Computed values

crystal  symmetry  case  theory  remark  result
In2O3 with an amorphous structure  -  In atom (bonded to 6 O at 2.06 to 2.40 Å), quenched sample no. 2, free of defects  r²SCAN  such values missed their lab check, which had only other elements; a learned potential made the glass  ¹¹⁵In NQCC (C_Q) -98 MHz; asymmetry parameter of the nuclear quadrupole interaction 0.29
HfI4···SiH(OSiH3)3 reactant complex on the gas-phase pathway to HfHI3 + SiI(OSiH3)3  -  singlet; second reactant: a molecular model of a hydride; surface modeled: silica  ωB97X-D3(BJ)  -  ΔS with respect to the free reactants at 298 K and 1 bar -197.0 J/(mol K); Hf–O distance for the extra bond between the two reactants 2.30 Å; Hf-O Mayer bond order (extra bond between the reactants) 0.30; Hirshfeld charge of the first reactant fragment -0.02 e
SiCl2_ads on rhodium (111)  -  -  rev-vdW-DF2  -  change in zero-point energy upon adsorption 0.04 eV; net atoms-in-molecules (AIM) charge of the adsorbate 0.47 e; adsorption-induced work function change at a coverage of one adsorbate per 1.01 nm² 0.04 eV; upper end of the adsorbate's harmonic vibrational spectrum 556 cm⁻¹
H-covered GaN(0001), strained by −3.0% in its plane  -  reaction H* + H* → H2(g) (recombinative desorption) at two neighbouring top atoms (Ga-H and Ga-H), H-covered to 0.75 monolayer, 0.99 nm² periodic surface cell  r2SCAN+rVV10  not checked against measurements  net reaction energy to the desorbed, separated products 2.42 eV; reaction energy ΔE before by-product desorption, products adsorbed 2.20 eV; desorption energy of the volatile product 0.22 eV
acid ionization [MnO2(OH)2](aq) ⇌ H⁺(aq) + [MnO3(OH)]⁻(aq)  -  -  r2SCAN-D4/SMD//B3LYP-D4 with 12 explicit outer waters  the same calculation in ωB97M-V/SMD missed its lab check; the method's mean absolute error on like measurements is 2.6 log units; a relaxation didn't converge  −log₁₀ Ka (T = 25 °C) 0.9
wurtzite GaN with 16.7% Ca and 16.7% Hf on the cation sublattice  -  single-domain, fully relaxed Ga32Ca8Hf8N48 supercell, one special quasi-random structure  r²SCAN  the same calculation in r2SCAN+rVV10 missed its lab check  piezoelectric coefficient d33 10.3 pm/V; piezoelectric coefficient d31 -4.6 pm/V; piezoelectric coefficient d15 -4.1 pm/V; d33,f piezo coefficient of a clamped thin film (c-axis direction) 5.85 pm/V
amorphous In-Ga-Zn oxide (In:Ga:Zn = 1:4:1)  -  O atom (bonded to 2 Ga and 1 Zn; 3.23 Å from the defect) at an O vacancy holding one H (charge +1; as H on metal; the missing O was bonded to 1 In and 2 Ga; nearest metals Ga at 1.7 Å, Ga at 1.9 Å, In at 2.2 Å, Ga at 3.4 Å and In at 3.4 Å)  HSE06 on r2SCAN geometries  such values missed their lab check; a learned potential made the glass  ¹⁷O quadrupolar coupling constant C_Q 5.54 MHz
LuNi2Ge2  I4/mmm  -  PBEsol  not checked against measurements  dimensionless electron–phonon coupling λel-ph 0.479; transport electron-phonon coupling constant λtr along a 0.563; λtr,c 0.506; ωln (log-averaged phonon frequency) 12.0 meV
La/F co-substituted tetragonal Hf0.5Zr0.5O2 of space group P42/nmc, with La on 6.25% of cation sites and F on 3.12% of anion sites  -  fully relaxed, single Hf15Zr15La2O62F2 SQS  r2SCAN+rVV10  -  effective coordination of La atoms 7.8; mean bond length at La sites 2.417 Å; effective coordination of Hf atoms 6.6; mean bond length at Hf sites 2.139 Å; effective coordination of Zr atoms 6.6; mean bond length at Zr sites 2.151 Å
gas-phase reaction AlMe2Cl + NH3 → AlMeCl(NH2) + CH4  -  -  transition-state theory on ωB97M-V//PBE0-D3(BJ)  not checked against measurements; the barrier from the reactants' complex may be much higher  log10 of the pseudo-first-order rate constant in s⁻¹ at 100 Pa of co-reactant and 200 °C 0.0; log10 of the pseudo-first-order rate constant in s⁻¹ at 100 Pa of co-reactant and 300 °C 0.4; log10 of the pseudo-first-order rate constant in s⁻¹ at 100 Pa of co-reactant and 400 °C 0.8
gas-phase reaction GaCl2(iPr-amd) → GaCl2 + iPr-amd  -  iPr-amd: N,N'-diisopropylacetamidinato  a collision-limit estimate on r2SCAN-D4//PBE0-D3(BJ)  not checked against measurements  common logarithm of an upper bound on the high-pressure-limit rate constant in s⁻¹ at 200 °C -22.8; common logarithm of an upper bound on the high-pressure-limit rate constant in s⁻¹ at 300 °C -15.2; common logarithm of an upper bound on the high-pressure-limit rate constant in s⁻¹ at 400 °C -9.8
amorphous In-Ga oxide (In:Ga = 2:1)  -  In atom (bonded to 6 O; to 7 O without the defect; 2.39 Å from the defect) at an O vacancy (charge +2; the missing O was bonded to 3 In and 1 Ga; nearest metals Ga at 2.1 Å, In at 2.4 Å, In at 2.6 Å, Ga at 3.2 Å and In at 3.3 Å)  LAK on r2SCAN geometries  such values missed their lab check, which had only other elements; a learned potential made the glass  ¹¹⁵In NQCC (C_Q) 201 MHz
the aqueous cleavage of the Ge-F bond of Ge(OH)3-F by acid hydrolysis with H3O⁺  -  3 further explicit waters, etchant at 1 mol/L, associative path  LC-ωPBE-D3(BJ)/SMD//B3LYP-D4  this method missed its lab check; the change with temperature is unreliable; probably too high, as the hydronium must stay beside the bond  log10 of the per-bond transition state theory rate in s⁻¹ at 80 °C in 1 M etchant 0.3; log10 of the per-bond transition state theory rate in s⁻¹ at 160 °C in 1 M etchant 0.6
low-density a-InGaZnO4 (ρ = 5.53 g/cm³)  -  O atom (bonded to 1 In, 2 Ga and 1 Zn; 2.29 Å from the defect) at interstitial H (charge -1; as a hydroxyl; nearest metals Zn at 2.5 Å, Ga at 2.6 Å, In at 2.7 Å, Zn at 2.8 Å and Ga at 3.0 Å)  LAK on r2SCAN geometries  such values missed their lab check; a learned potential made the glass; the structure isn't a minimum in HSE06; metals trap two of the electrons, and in HSE06 such forms are almost never as stable as charge +1; includes a lasting rearrangement of the glass  ¹⁷O quadrupolar coupling constant C_Q -2.03 MHz
wurtzite Al0.67Sc0.33N with 8.33% Mg and 8.33% Hf on the cation sublattice  -  fully relaxed, single Al24Sc16Hf4Mg4N48 SQS  r²SCAN  the same calculation in r2SCAN+rVV10 missed its lab check  squared thickness-mode coupling factor k_t² 33.6 %
gas-phase electron-impact dissociative ionization e + SiCl2I → SiClI⁺ + Cl + 2e  -  -  PBE0-D3(BJ)//ωB97X-D3(BJ)  not checked against measurements  thermochemical reaction threshold ΔE(0 K) 12.01 eV
methylated amorphous SiO2 (a model of SiOCH), with 2.8 Si-CH3 and 1.4 OH per nm²  -  reaction O-H* + AlEt3 → O-AlEt2* + C2H6 (AlEt3 = triethylaluminium), 1.45 nm² cell  HSE06-D3(BJ)//r2SCAN+rVV10  not checked against measurements; one patch of a glass that a learned potential made; the slab may have a lower form  reaction energy before product desorption, relative to the separated reactants -2.62 eV; net reaction energy with reactants and products at infinite separation -2.14 eV; reaction energy from the separated reactants to the separated products, with the surface annealed -2.38 eV; ΔE_des (gaseous product) 0.48 eV
Hf0.5Zr0.5O2:Gd,Sc (P21/c monoclinic), Gd on 3.12% and Sc on 3.12% of cation sites, compensating vacancies on 1.56% of O sites  -  fully relaxed, single Hf15Zr15GdScO63 SQS  LDA  not checked against measurements  smallest of the three pseudocubic lattice parameters 5.083 Å; pseudocubic lattice parameter bpc, with apc ≤ bpc ≤ cpc 5.169 Å; longest pseudocubic lattice parameter 5.228 Å
hydroxylated wurtzite ZnO(0001), OH_br density = 5.6 nm⁻² (br = bridging)  -  reaction O-H* + SnMe(NMe2)3 → O-SnMe(NMe2)2* + HNMe2 (first ligand exchange), slab model with a 1.08 nm² lateral cell  HSE06-D3(BJ)//r2SCAN+rVV10  r2SCAN+rVV10 missed its lab check on barriers; the polar slab has an unscreened field  Ea (relative to the adsorbed state) 0.32 eV; ΔETS with reactants at infinite separation as reference -1.67 eV; backward barrier from the adsorbed products 0.48 eV; overall kinetic barrier for reaction and desorption (largest cumulative climb between any state and a later one) 0.41 eV
clean (100) surface of silicon with p(2×2) ordering of buckled dimers  -  In atom (bonded to Cl, and to 2 Si of the surface) of intact adsorbed InCl3, surface concentration Γ = 0.85 nm⁻²  r2SCAN ΔSCF on r2SCAN+rVV10 geometries  not checked against measurements; partly dissociated, with a bond stretched by over 18%; at best metastable, as a reacted form is lower  In 3d5/2 core-level shift with respect to In bound to 3 Cl atoms in gaseous InCl3 -3.77 eV; initial-state contribution to the In 3d5/2 core-level shift relative to In bonded to 3 Cl in gas-phase InCl3 -1.07 eV; In 3d5/2 final-state shift (screening part only) vs. In bonded to 3 Cl in InCl3(g) -2.70 eV
reaction Ir(hfac)* → Ir* + hfac* on Ir(111)  -  hfac: hexafluoroacetylacetonate  RPBE//rev-vdW-DF2  the barrier may be too low, as DFT didn't follow the whole path; DFT didn't follow the whole path  Ea from the adsorbed reactant 2.05 eV
bare NiSi(010), in the setting Pnma, whose b is the shortest axis  -  C atom (bonded to 2 F, and to 2 Si of the surface) of intact adsorbed CF2, coverage 0.89 per nm²  PBEsol ΔSCF on r2SCAN+rVV10 geometries  not checked against measurements; the thin slab distorts; the surface is metastable, as it has a lower form; at best metastable, as a reacted form is lower; a bond of the surface opens  C 1s CLS relative to C coordinated to 2 F in an isolated CF2 molecule, with the pre-adsorption surface work function added -6.33 eV
the intermediate in the aqueous oxidation of the Si-H bond of Si(SiH3)2F-H (a cluster model of silicon) by H2O2  -  3 further explicit waters, etchant at 1 mol/L, multistep oxidation; at this point: adduct  B3LYP-D4/C-PCM  -  distance between the central Si and the leaving H 1.487 Å; new Si–O bond length 1.922 Å; ∠(new ligand–central atom–leaving group) 88 deg
bare TiN(100) surface  -  surface Ti atom (bonded to 5 N, and to Cl of the adsorbate; 0.1 Å below the adsorbate-free surface's top heavy atom; one of 3 alike) beside intact adsorbed Si(nPr)Cl3, surface concentration Γ = 0.86 nm⁻²  r2SCAN ΔSCF on r2SCAN+rVV10 geometries  its lab check passed, but had no case like this; at best metastable, as a reacted form is lower; a bond of the surface opens  Ti 2p3/2 core-level shift with respect to the substrate line 0.09 eV; Ti 2p3/2 initial-state shift vs. the substrate line 0.20 eV; final-state relaxation term in BE(Ti 2p3/2) − BE(substrate Ti 2p3/2) -0.11 eV
a-In–Ga–Zn–O with cation ratio In:Ga:Zn = 1:1:2  -  Zn atom (bonded to 4 O; 2.64 Å from the defect) at interstitial H (charge -1; as a hydroxyl; nearest metals Zn at 2.5 Å, In at 2.6 Å, Zn at 2.6 Å, Zn at 2.9 Å and Zn at 3.0 Å)  HSE06 on r2SCAN geometries  such values missed their lab check; a learned potential made the glass; it may ionize in a larger cell; metals trap two of the electrons, and in HSE06 such forms are almost never as stable as charge +1; includes a lasting rearrangement of the glass  ⁶⁷Zn quadrupole coupling C_Q (eQV_zz/h) 28.5 MHz
gas-phase reaction PtI → Pt + I  -  -  ωB97M(2)//PBE0-D3(BJ)  not checked against measurements; spin-orbit coupling is treated only roughly; a ground state's spin is unsure; the program warned about an electronic state  bond dissociation enthalpy at 298 K 232.6 kJ/mol
lutetium-doped tetragonal HfO2 (space group P42/nmc) with Lu on 6.25% of its cation sites and compensating vacancies on 1.56% of its O sites  -  fully relaxed, single Hf30Lu2O63 SQS  r2SCAN+rVV10  -  effective coordination of Lu atoms 7.6; mean bond length at Lu sites 2.280 Å; effective coordination of Hf atoms 6.7; mean bond length at Hf sites 2.142 Å; effective coordination of O atoms 3.4; mean bond length at O sites 2.149 Å
Si-terminated TiSi(210) (unit cell with b < c < a) with an adsorbed layer of CHC  -  slab area 0.97 × 10⁻¹⁴ cm² per cell  optB88-vdW//rev-vdW-DF2  not checked against measurements; the surface itself rearranges; lies above a mixture of thinner and denser layers in rev-vdW-DF2  average formation energy per adsorbate at a coverage of 5.1 nm⁻², relative to gas-phase CH4 and H2 3.03 eV
AlMe3 adsorbed on fluorinated anatase TiO2(001), with 4.7 terminal F per nm²  -  coverage 0.78 × 10¹⁴ cm⁻², molecular state  r2SCAN+rVV10  the real surface's reconstruction is left out; at best metastable, as a reacted form is lower in r2SCAN+rVV10  net QTAIM charge of the adsorbate 0.25 e; vacuum-level change caused by the adsorbate -0.31 eV
clean Co(0001)  -  reaction CoCp2 → C10H9Co* + H* (by C-H scission; CoCp2 = bis(cyclopentadienyl)cobalt) at a full inhibitor layer of aniline (bound by aniline → C6H6N* + ½ H2; 2.0 per nm²), cell footprint 1.47 nm², gas pressure set to 10 Pa  transition-state theory on optB88-vdW//r2SCAN+rVV10  not checked against measurements; an unconfirmed saddle; its electronic state is in doubt; the inhibitors move aside, over an unknown barrier; with estimated vibrations  Arrhenius activation energy of the surface reaction starting from the adsorbed state at 250 °C 0.93 eV; log10 of the forward rate constant from the adsorbed state (s⁻¹) at 250 °C 2.2; log10 kr (reverse reaction, kr in s⁻¹) at 250 °C -0.3
dissociative electron capture by Te(NCO)2 in the gas phase giving Te(NCO) + NCO⁻  -  -  B2GP-PLYP-D3(BJ)//ωB97X-D3(BJ)  not checked against measurements  thermochemical reaction threshold ΔE(0 K) -1.01 eV
Ga2O3 with an amorphous structure  -  Ga atom (neighbours O at 1.81, 1.83, 1.90 and 1.90 Å; nearest metal Ga at 3.02 Å; 4.14 Å from the defect) at interstitial H (charge 0; as H on metal; nearest metals Ga at 1.8 Å, Ga at 1.9 Å, Ga at 2.4 Å, Ga at 2.9 Å and Ga at 3.0 Å)  r²SCAN  a learned potential made the glass; the structure isn't a minimum in HSE06; this method's Ga and In couplings were 30 to 70% too small in two measured radicals; the isotropic part lacks core polarization; this form is never the stable one in HSE06  isotropic ⁶⁹Ga hyperfine interaction A_iso 31.3 MHz; principal ⁶⁹Ga hyperfine coupling constant of smallest magnitude 28.1 MHz; ⁶⁹Ga hyperfine coupling Ayy (intermediate-magnitude principal value) 28.4 MHz; principal value of A(⁶⁹Ga) with the largest magnitude 37.4 MHz